DFT results

Task: estimate the rev-vdW-DF2 result for atomic H adsorbed on Al-terminated γ-TiAl(110) precovered with 21.2 F per nm² (1.37 nm² cell) (remark: the surface itself rearranges; the layer rearranges into a lower form than its reference; an adsorbed state may be short-lived; may include a further rebuilding of the surface; the layer is metastable).
Answer: shortest H-Al distance (adsorbate H, surface Al) 1.55 Å